Calculated properties

PBEsol run on Ti2CrCo in Fm-3m, neutral titanium on the cobalt site (Ti(Co)), 32-atom cell finished: total spin moment per cell = 0.001 Bohr magnetons, maximum atom-resolved spin moment = 0.000 Bohr magnetons
PBEsol+U run on ordered ZnS0.25Se0.75 in P3m1, neutral copper interstitial (Cu(i)), 32-atom cell (remark: doubtful: the moment doesn't fit the electron count, so bands are partly filled on this k-mesh) finished: total spin moment per cell = 0.663 Bohr magnetons, maximum atom-resolved spin moment = 0.109 Bohr magnetons
PBEsol run on Rb2ZnGe in Cmcm, neutral rubidium self-interstitial (Rb(i)), 32-atom cell (remark: doubtful) finished: total spin moment per cell = 0.228 Bohr magnetons, maximum atom-resolved spin moment = 0.005 Bohr magnetons
PBEsol run on Mg3Cd2ZnTe6 in P-4m2, substitutional antimony impurity at the tellurium site (Sb(Te)) (site 2 of 3), 1 in 24 (remark: doubtful) finished: total spin moment per cell = 1 Bohr magnetons, maximum atom-resolved spin moment = 0.274 Bohr magnetons
PBEsol run on VNiSi in P3m1, In substituting for Si (next to 4 Ni), 1 in 12 (remark: doubtful: the cells may be in different spin or electronic states, so their differences needn't come from the stated change) finished: total spin moment per cell = 1.1 Bohr magnetons, maximum atom-resolved spin moment = 0.213 Bohr magnetons
SOGGA11 run on CaCuF5 in C2/c, substitutional oxygen impurity at the fluorine site (O(F)) (site 1 of 3), 10% O (remark: not the ground state; doubtful: the moment doesn't fit the electron count, so bands are partly filled on this k-mesh) finished: total spin moment per cell = 3.8 Bohr magnetons, maximum atom-resolved spin moment = 0.875 Bohr magnetons
PBEsol run on Cd6SSe2Te3 in P-4m2, neutral cadmium on the tellurium site (Cd(Te)) (site 1 of 2), 24-atom cell (remark: doubtful: the moment doesn't fit the electron count, so bands are partly filled on this k-mesh) finished: total spin moment per cell = 0.950 Bohr magnetons, maximum atom-resolved spin moment = 0.100 Bohr magnetons
PBEsol run on Rb5CuSb2 in R-3m, Eu substituting for Rb (next to 8 Rb and 6 Sb), 1 in 20 (remark: doubtful) finished: total spin moment per cell = 7.75 Bohr magnetons, maximum atom-resolved spin moment = 7.058 Bohr magnetons
r2SCAN run on KTaO3 in Pm-3m, substitutional molybdenum impurity at the tantalum site (Mo(Ta)), 1 in 8 (remark: doubtful) finished: total spin moment per cell = 0.333 Bohr magnetons, maximum atom-resolved spin moment = 0.188 Bohr magnetons
PBEsol run on ferroelectric LiNbO3 in R3c, substitutional yttrium impurity at the niobium site (Y(Nb)), 1 in 8 finished: total spin moment per cell = 2 Bohr magnetons, maximum atom-resolved spin moment = 0.458 Bohr magnetons
r2SCAN run on Sc6TeO12 in R-3, substitutional titanium impurity at the scandium site (Ti(Sc)), 1 in 12 finished: total spin moment per cell = 1 Bohr magnetons, maximum atom-resolved spin moment = 0.156 Bohr magnetons
r2SCAN run on chalcopyrite ZnSnAs2, substitutional cobalt impurity at the zinc site (Co(Zn)), 1 in 10 finished: total spin moment per cell = 3 Bohr magnetons, maximum atom-resolved spin moment = 2.192 Bohr magnetons